| formula | space group | method | average electron effective mass [m0] |
|---|---|---|---|
| Ba2 Cl8 Cs1 V1 | P2/m | r²SCAN+U+rVV10 | 7.70 |